SiF3 adsorbed on α-cristobalite SiO2(101) with 4.9 single silanols per nm², coverage 0.61 per nm², intact by rev-vdW-DF2//r2SCAN+rVV10 (remark: the same calculation in r2SCAN+rVV10 missed its lab check; at best metastable, as a reacted form is lower in r2SCAN+rVV10) => adsorption energy, negative when adsorption is favourable -0.41 eV
OH-terminated amorphous InGaZnO4 (6.9 OH/nm²), reaction O-Ga(NMe2)2* + H2O → O-Ga(NMe2)(OH)* + HNMe2 (co-reactant's ligand exchange; following O-H* + Ga(NMe2)3 → O-Ga(NMe2)2* + HNMe2; the grafted Ga is bonded to one O and one OH of the surface), 1.16 nm² cell by r2SCAN+rVV10 (remark: one patch of a glass that a learned potential made) => R(H-N) in the transition-state geometry, new bond 1.32 angstrom, R(Ga-O) in the transition-state geometry, new bond 2.14 angstrom, TS bond length of the O–H bond that is cleaved 1.20 angstrom, TS bond length of the Ga–N bond that is cleaved 1.97 angstrom, lower bound on ν‡ (imaginary mode, absolute value) 918 cm⁻¹
monoclinic hafnium(IV) oxide (P21/c, No. 14), cobalt in an interstitial position (Co_i), charge 0, spin 1/2, about C1 symmetry, nucleus: Hf with 7 O at 2.04 to 2.25 Å, 4.88 Å from the atom with the most spin by DD-PBE0 on HSE06 geometries => N↑ − N↓ in the atom's Voronoi cell -0.007 electrons
Mo (Im-3m), step along [1-10] on the (110) surface, unreconstructed, one layer high, from the vicinal (7 7 -2) surface with terraces 10.9 Å wide by LDA on rescaled PBEsol geometries (remark: such dipoles came out smaller than the few measured ones) => step dipole moment per repeat unit (positive when it reduces the work function) 0.350 D